{"compound": "TiReS2Se2", "space_group": "No. 6", "system": "(001) biaxial strain, ε = -1%", "method": "PBE+D3(BJ)", "volume per atom [Å^3/atom]": 19}
{"compound": "WTe2", "system": "sheet, +1.5% uniaxial strain along a shortest lattice vector", "method": "SCAN", "E_vac − E_VBM [eV]": 4.9}